Relaxed structures from a DFT study of Zn on Al's site at the Al core of the 30° Shockley partial in AlAs (F-43m)

They can include metastable forms and reference structures, such as a clean host or a free molecule. Learned potentials proposed many of the starting structures, and made any amorphous part.

The defect in the dipole's cell (Al287As288Zn, charge -1), relaxed in r2SCAN:
576
Lattice="21.4726 -19.6914 0.9582 20.3661 19.6914 -0.876 0 0 16.0645" pbc="T T T"
As 12.513 9.421 -0.377
Al 14.849 10.232 -0.254
Al 28.769 10.234 -0.314
As 17.217 6.143 -0.205
As 24.186 6.131 -0.177
Al 26.498 6.944 -0.232
Al 19.542 6.953 -0.173
As 19.514 9.411 -0.187
As 26.464 9.402 -0.235
Al 21.835 10.224 -0.182
As 14.877 12.695 -0.228
Al 17.209 13.512 -0.153
Al 24.149 13.499 -0.177
Al 17.286 3.688 -0.139
Al 24.257 3.673 -0.12
As 21.835 12.683 -0.146
As 17.276 15.971 -0.063
As 24.171 15.958 -0.1
Al 15.24 0.416 0.038
Al 22.067 0.398 0.027
Al 19.608 16.81 -0.041
As 12.994 -0.461 0.126
Al 26.905 -2.86 0.222
Al 13.019 -2.926 0.28
As 29.337 -6.953 0.382
As 31.69 -3.598 0.37
Al 10.747 -6.31 0.465
Al 31.663 -6.084 0.473
As 10.78 -3.898 0.47
As 8.402 -7.015 0.593
Al 6.103 -2.899 0.711
Al 34.044 -2.82 0.827
As 6.15 -0.427 0.85
Al 3.911 0.449 0.957
As 41.281 -0.421 1.065
Al 38.981 0.416 1.13
As 34.212 -0.377 1.227
As 4.236 2.889 1.207
Al 6.593 3.693 1.273
As 6.651 6.151 1.372
Al 34.545 3.749 1.476
As 34.584 6.198 1.512
As 32.237 3.02 1.634
Al 8.994 6.94 1.554
Al 11.342 10.267 1.608
As 11.44 2.82 1.665
As 13.706 6.141 1.708
Al 29.955 7.007 1.657
As 29.937 9.453 1.676
As 9.598 -0.614 1.756
Al 13.763 3.682 1.784
Al 27.724 3.681 1.827
As 20.707 6.134 1.842
As 27.662 6.143 1.769
Al 23.025 6.947 1.832
Al 16.038 6.957 1.79
As 16.022 9.417 1.766
As 22.993 9.405 1.822
Al 18.35 10.231 1.82
Al 25.308 10.217 1.781
As 25.3 12.674 1.814
As 30.08 -0.43 1.918
As 18.456 2.863 1.891
As 25.42 2.859 1.892
Al 20.776 3.676 1.902
As 18.365 12.691 1.856
Al 20.688 13.511 1.873
Al 23.06 16.806 1.936
As 23.254 -0.42 2.037
Al 25.56 0.401 2.002
As 20.741 15.971 1.959
As 16.305 -0.416 2.101
Al 11.788 0.405 2.054
Al 18.609 0.409 2.053
As 18.763 -16.815 2.208
Al 21.076 -15.97 2.169
As 21.148 -13.518 2.24
Al 21.156 -6.151 2.221
As 21.075 -3.686 2.185
Al 16.444 -2.876 2.208
Al 23.394 -2.878 2.178
Al 16.528 -12.687 2.304
Al 23.471 -12.675 2.264
As 16.525 -10.233 2.338
As 23.492 -10.244 2.278
Al 18.852 -9.437 2.257
Al 25.791 -9.445 2.333
As 18.831 -6.97 2.268
As 25.805 -6.976 2.289
Al 14.187 -6.17 2.349
As 14.142 -3.708 2.308
As 28.096 -3.692 2.27
Al 30.416 -2.833 2.306
Al 32.212 0.667 2.302
Al 28.126 -6.154 2.365
Al 9.566 -3.016 2.396
As 30.494 -10.275 2.467
Al 11.895 -9.454 2.465
As 11.882 -7.004 2.497
As 32.838 -6.945 2.513
Al 7.242 -6.207 2.612
Al 35.181 -6.157 2.728
As 7.255 -3.756 2.668
Al 7.502 0.418 2.736
As 35.24 -3.697 2.816
Al 37.593 -2.883 2.91
As 2.844 -0.422 2.974
Al 0.552 0.425 3.033
As 37.82 -0.429 3.115
Al 35.517 0.376 3.216
As 7.819 2.826 3.266
As 35.667 2.857 3.444
Al 33.433 6.995 3.54
Al 10.187 3.595 3.606
As 10.181 6.078 3.59
As 12.513 9.419 3.64
Al 31.143 3.822 3.675
As 31.101 6.256 3.662
Al 12.509 6.943 3.694
Al 28.78 10.244 3.699
As 14.943 2.857 3.832
As 28.887 2.858 3.824
As 17.211 6.135 3.812
As 24.191 6.135 3.837
Al 19.538 6.949 3.844
Al 26.503 6.956 3.781
As 19.515 9.409 3.829
As 26.471 9.414 3.779
Al 14.847 10.236 3.763
Al 21.837 10.227 3.834
As 14.868 12.701 3.791
Al 24.164 13.509 3.838
As 21.947 2.858 3.919
Al 17.276 3.676 3.882
Al 24.256 3.676 3.893
As 21.847 12.688 3.869
Al 17.201 13.513 3.866
As 24.219 15.974 3.914
As 26.687 -0.424 4.044
Al 22.093 0.401 4.033
Al 28.99 0.378 3.963
As 17.259 15.973 3.962
Al 19.589 16.807 3.979
As 19.792 -0.415 4.056
Al 15.085 0.408 4.076
As 22.224 -16.808 4.171
Al 17.603 -15.989 4.229
Al 24.555 -15.98 4.184
As 17.608 -3.698 4.214
As 24.572 -3.701 4.21
Al 19.915 -2.873 4.179
Al 26.892 -2.874 4.244
As 12.747 -0.429 4.19
As 17.671 -13.526 4.298
As 24.63 -13.529 4.269
Al 19.99 -12.697 4.254
Al 26.957 -12.704 4.332
As 20.005 -10.239 4.283
As 27.003 -10.241 4.348
Al 22.342 -9.442 4.265
As 15.357 -6.975 4.343
As 22.302 -6.974 4.258
Al 17.672 -6.16 4.27
Al 24.624 -6.165 4.281
Al 12.96 -2.885 4.3
As 13.066 -10.254 4.444
Al 15.374 -9.431 4.352
As 29.344 -6.947 4.397
As 31.706 -3.588 4.381
Al 29.33 -9.425 4.454
Al 10.692 -6.15 4.488
Al 31.67 -6.078 4.487
As 10.646 -3.658 4.501
As 8.395 -6.994 4.608
Al 6.176 -2.899 4.722
Al 34.083 -2.849 4.83
As 6.439 -0.434 4.816
Al 4.097 0.413 4.945
Al 32.282 0.667 4.892
As 41.215 -0.421 5.094
Al 38.919 0.418 5.166
As 4.27 2.866 5.217
As 34.423 -0.442 5.26
Al 6.615 3.679 5.273
As 6.666 6.141 5.378
Al 34.57 3.756 5.477
As 34.595 6.204 5.53
Al 9.004 6.938 5.564
Al 11.347 10.269 5.625
As 11.397 2.79 5.706
As 32.281 2.999 5.654
As 13.695 6.122 5.728
Al 29.949 7.015 5.687
As 29.934 9.459 5.697
Al 13.74 3.656 5.81
Al 27.713 3.683 5.816
As 27.657 6.145 5.782
Al 16.03 6.947 5.805
Al 23.026 6.945 5.846
As 16.02 9.409 5.779
As 22.991 9.403 5.838
Al 18.349 10.226 5.834
Al 25.306 10.213 5.798
As 25.294 12.668 5.835
As 18.462 2.863 5.906
As 25.411 2.857 5.905
Al 20.78 3.676 5.918
As 20.708 6.133 5.857
As 18.367 12.687 5.868
Al 20.69 13.51 5.884
Al 23.065 16.809 5.937
As 30.276 -0.364 5.96
Al 18.622 0.409 6.038
Al 25.527 0.398 6.033
As 20.746 15.97 5.965
As 16.325 -0.422 6.054
As 23.229 -0.427 6.065
As 18.747 -16.813 6.225
Al 21.066 -15.978 6.187
As 21.075 -3.696 6.202
Al 16.442 -2.88 6.208
Al 23.391 -2.884 6.2
As 21.141 -13.52 6.261
Al 16.537 -12.685 6.322
Al 23.466 -12.696 6.27
As 23.491 -10.238 6.301
Al 18.855 -9.425 6.296
Al 25.819 -9.429 6.342
As 18.823 -6.965 6.289
As 25.817 -6.963 6.31
Al 14.19 -6.174 6.35
Al 21.144 -6.158 6.261
As 14.142 -3.715 6.286
As 28.121 -3.67 6.282
Al 30.447 -2.797 6.318
Al 11.658 0.391 6.272
As 16.535 -10.23 6.354
Al 11.893 -9.457 6.449
As 11.884 -7.009 6.443
Al 28.145 -6.137 6.38
As 30.502 -10.277 6.483
As 32.837 -6.943 6.53
Al 7.236 -6.219 6.641
Al 9.538 -3.013 6.633
As 7.232 -3.773 6.723
Al 35.178 -6.155 6.754
As 35.227 -3.694 6.858
Al 37.578 -2.875 6.939
As 2.871 -0.417 6.919
Al 0.573 0.424 7.002
Al 7.369 0.441 6.959
As 37.77 -0.417 7.175
As 9.541 -0.606 7.256
Al 35.468 0.437 7.304
As 7.783 2.859 7.304
As 35.666 2.895 7.473
Al 10.166 3.612 7.636
As 10.176 6.09 7.61
Al 33.428 7.004 7.554
Al 31.122 3.759 7.666
As 31.112 6.211 7.668
Al 12.508 6.946 7.71
As 12.517 9.421 7.656
Al 28.767 10.234 7.718
As 14.965 2.86 7.845
As 28.854 2.883 7.829
As 17.216 6.144 7.827
Al 26.497 6.943 7.8
As 19.514 9.411 7.846
As 26.463 9.401 7.797
Al 14.852 10.233 7.778
As 14.878 12.696 7.804
Al 29.026 0.431 7.913
As 21.944 2.854 7.938
Al 17.285 3.689 7.894
Al 24.256 3.672 7.912
As 24.185 6.13 7.856
Al 19.542 6.953 7.859
Al 21.834 10.224 7.85
As 21.835 12.683 7.886
Al 17.21 13.513 7.879
Al 24.149 13.499 7.856
As 24.171 15.957 7.933
As 26.725 -0.414 8.031
As 17.276 15.972 7.969
Al 19.609 16.809 7.991
As 19.757 -0.418 8.078
Al 15.239 0.416 8.07
Al 22.067 0.395 8.059
As 22.23 -16.809 8.179
Al 24.562 -15.982 8.185
As 17.59 -3.693 8.232
As 24.582 -3.695 8.226
Al 19.903 -2.877 8.197
As 12.994 -0.461 8.158
Al 17.61 -15.983 8.255
As 17.673 -13.522 8.32
As 24.631 -13.525 8.273
Al 19.991 -12.7 8.282
Al 26.965 -12.717 8.34
As 20.006 -10.241 8.308
Al 22.33 -9.429 8.305
As 22.309 -6.967 8.283
Al 17.658 -6.154 8.296
Al 24.634 -6.157 8.306
Al 13.018 -2.925 8.313
Al 26.904 -2.867 8.255
As 26.998 -10.251 8.361
Al 15.369 -9.426 8.369
As 15.34 -6.967 8.362
As 29.34 -6.952 8.415
As 31.691 -3.598 8.402
As 13.05 -10.231 8.458
Al 29.329 -9.43 8.466
Al 10.746 -6.31 8.497
Al 31.667 -6.083 8.506
As 10.779 -3.898 8.503
As 8.401 -7.015 8.625
Al 6.104 -2.901 8.743
Al 34.045 -2.818 8.859
As 6.152 -0.429 8.882
Al 3.913 0.444 8.989
As 41.281 -0.42 9.098
Al 38.981 0.416 9.162
As 4.239 2.883 9.239
As 34.213 -0.375 9.258
Al 6.596 3.689 9.305
As 6.656 6.148 9.405
Al 34.547 3.751 9.509
As 34.587 6.2 9.544
Al 8.999 6.938 9.586
Al 11.348 10.268 9.64
As 11.441 2.82 9.698
As 32.238 3.021 9.666
As 13.707 6.141 9.741
Al 29.954 7.006 9.688
As 29.936 9.453 9.707
As 9.598 -0.614 9.788
Al 13.763 3.682 9.817
As 27.662 6.142 9.801
Al 16.038 6.957 9.823
As 16.023 9.417 9.799
Al 25.307 10.217 9.814
As 25.299 12.674 9.847
As 18.456 2.863 9.923
As 25.419 2.856 9.924
Al 20.776 3.676 9.934
Al 27.723 3.679 9.859
As 20.706 6.134 9.874
Al 23.024 6.947 9.864
As 22.992 9.405 9.854
Al 18.351 10.231 9.852
As 18.365 12.691 9.889
Al 20.688 13.511 9.905
As 30.08 -0.43 9.95
Al 25.559 0.398 10.035
As 20.741 15.971 9.992
Al 23.06 16.806 9.969
As 16.304 -0.416 10.133
As 23.253 -0.425 10.069
Al 11.788 0.405 10.086
Al 18.608 0.409 10.085
As 18.762 -16.814 10.242
Al 21.078 -15.98 10.204
As 21.078 -3.695 10.213
Al 16.442 -2.876 10.243
Al 23.396 -2.882 10.217
As 21.145 -13.522 10.282
Al 16.532 -12.688 10.343
Al 23.471 -12.704 10.29
As 23.49 -10.245 10.313
Al 18.854 -9.426 10.327
As 18.824 -6.966 10.302
As 25.809 -6.973 10.331
Al 21.145 -6.157 10.291
As 14.14 -3.707 10.34
As 28.095 -3.691 10.304
Al 30.417 -2.833 10.338
Al 32.213 0.668 10.334
As 16.533 -10.233 10.366
Al 25.817 -9.436 10.36
Al 14.185 -6.169 10.384
Al 28.135 -6.152 10.4
Al 9.566 -3.016 10.429
As 30.501 -10.276 10.499
Al 11.894 -9.453 10.496
As 11.881 -7.004 10.528
As 32.84 -6.944 10.546
Al 7.241 -6.207 10.645
As 7.255 -3.756 10.701
Al 35.182 -6.156 10.76
As 35.241 -3.696 10.848
Al 7.502 0.417 10.769
Al 37.594 -2.882 10.943
As 2.844 -0.422 11.007
As 37.82 -0.429 11.148
Al 0.552 0.425 11.067
Al 35.518 0.376 11.248
As 7.819 2.826 11.299
As 35.666 2.857 11.477
Al 10.187 3.595 11.639
As 10.181 6.078 11.624
Al 33.433 6.995 11.573
Al 31.143 3.823 11.707
As 31.101 6.256 11.693
Al 12.509 6.943 11.727
As 12.513 9.419 11.674
Al 28.779 10.244 11.731
As 17.211 6.135 11.845
Al 26.503 6.956 11.813
As 26.47 9.414 11.811
Al 14.847 10.237 11.796
As 14.868 12.702 11.823
As 14.943 2.857 11.864
As 28.887 2.858 11.856
Al 17.276 3.676 11.914
Al 24.256 3.676 11.925
As 24.191 6.135 11.869
Al 19.538 6.95 11.876
As 19.515 9.409 11.862
Al 21.837 10.227 11.867
As 21.847 12.689 11.901
Al 17.201 13.514 11.899
Al 24.164 13.51 11.871
As 24.219 15.974 11.947
Al 28.99 0.379 11.995
As 21.947 2.858 11.951
As 17.259 15.973 11.994
Al 19.589 16.807 12.012
As 19.793 -0.417 12.084
As 26.687 -0.424 12.077
Al 15.085 0.408 12.109
Al 22.093 0.401 12.066
As 22.223 -16.808 12.206
Al 24.555 -15.98 12.211
As 17.609 -3.699 12.246
As 24.572 -3.701 12.247
Al 19.916 -2.874 12.214
As 12.747 -0.429 12.223
Al 17.603 -15.989 12.266
As 17.671 -13.526 12.335
As 24.629 -13.53 12.297
Al 19.99 -12.697 12.305
As 20.006 -10.239 12.332
Al 22.343 -9.441 12.343
As 22.302 -6.973 12.307
Al 17.672 -6.16 12.32
Al 24.625 -6.164 12.331
Al 12.96 -2.885 12.334
Al 26.892 -2.874 12.28
Al 26.956 -12.703 12.36
As 27.004 -10.24 12.377
Al 15.375 -9.431 12.386
As 15.357 -6.976 12.375
As 29.344 -6.947 12.432
As 31.706 -3.589 12.413
As 13.066 -10.254 12.472
Al 29.33 -9.425 12.481
Al 10.692 -6.15 12.521
Al 31.67 -6.078 12.52
As 10.646 -3.658 12.533
As 8.395 -6.993 12.64
Al 6.175 -2.897 12.755
As 6.437 -0.432 12.849
Al 34.083 -2.85 12.861
Al 32.282 0.667 12.924
Al 4.096 0.418 12.977
As 41.215 -0.421 13.128
Al 38.919 0.418 13.199
As 4.266 2.872 13.249
As 34.422 -0.443 13.291
Al 6.611 3.683 13.304
As 6.66 6.144 13.411
Al 34.568 3.755 13.51
As 34.592 6.202 13.562
Al 8.998 6.939 13.595
As 11.396 2.791 13.739
As 32.279 2.999 13.686
Al 29.949 7.015 13.718
As 29.935 9.46 13.728
Al 11.342 10.269 13.656
Al 13.739 3.656 13.843
Al 27.714 3.685 13.848
As 13.694 6.122 13.761
As 27.658 6.147 13.814
Al 16.029 6.947 13.838
As 16.019 9.409 13.812
Al 25.307 10.213 13.831
As 18.462 2.863 13.937
As 25.412 2.86 13.937
Al 20.78 3.676 13.949
As 20.709 6.133 13.889
Al 23.026 6.945 13.878
As 22.992 9.403 13.87
Al 18.348 10.226 13.867
As 18.367 12.687 13.901
As 25.294 12.668 13.868
Al 20.69 13.511 13.917
As 30.276 -0.364 13.992
As 20.746 15.971 13.997
Al 23.065 16.812 13.969
As 16.326 -0.423 14.086
As 23.231 -0.423 14.097
Al 18.624 0.408 14.069
Al 25.528 0.401 14.066
Al 21.065 -15.969 14.222
As 21.073 -3.689 14.231
Al 16.444 -2.881 14.243
Al 23.39 -2.88 14.238
As 18.747 -16.814 14.259
As 21.143 -13.516 14.303
Al 23.467 -12.667 14.296
As 23.49 -10.237 14.337
As 18.83 -6.969 14.324
Al 21.156 -6.153 14.331
As 14.143 -3.716 14.318
As 28.121 -3.67 14.316
Al 30.447 -2.797 14.35
Al 11.657 0.391 14.305
Al 16.534 -12.684 14.36
As 16.528 -10.23 14.382
Al 18.856 -9.436 14.367
Al 25.791 -9.438 14.367
As 25.814 -6.966 14.351
Al 14.191 -6.175 14.384
Al 28.137 -6.138 14.414
As 30.496 -10.275 14.515
Al 11.895 -9.457 14.48
As 11.884 -7.009 14.475
As 32.836 -6.943 14.563
Al 7.236 -6.218 14.673
Al 9.538 -3.012 14.666
Al 35.177 -6.155 14.787
As 7.232 -3.772 14.755
As 35.227 -3.694 14.89
Al 37.578 -2.875 14.971
As 2.871 -0.414 14.952
Al 0.573 0.428 15.035
Al 7.368 0.444 14.992
As 37.769 -0.418 15.207
As 9.54 -0.605 15.288
Al 35.466 0.433 15.337
As 7.779 2.862 15.336
As 35.662 2.889 15.506
As 10.172 6.091 15.642
Al 33.427 7.004 15.587
Al 10.164 3.614 15.668
Al 31.122 3.76 15.698
As 31.111 6.212 15.7
Al 12.505 6.946 15.742
Al 29.029 0.435 15.945
As 14.966 2.86 15.877
As 28.855 2.886 15.862
As 21.945 2.856 15.97
As 19.757 -0.415 16.11
As 26.729 -0.408 16.063
As 22.229 -16.807 16.211
Al 24.559 -15.968 16.218
Al 19.906 -2.873 16.229
Al 17.604 -15.986 16.288
As 24.622 -13.516 16.306
Al 19.975 -12.672 16.314
As 20.012 -10.242 16.342
Zn 22.327 -9.426 16.339
As 22.311 -6.973 16.314
Al 17.664 -6.158 16.329
Al 24.601 -6.151 16.336
As 17.593 -3.694 16.264
As 24.59 -3.685 16.258
As 17.668 -13.532 16.352
Al 26.953 -12.708 16.372
As 26.987 -10.245 16.392
Al 15.368 -9.429 16.402
As 15.343 -6.969 16.394
As 13.048 -10.232 16.49
Al 29.315 -9.431 16.498
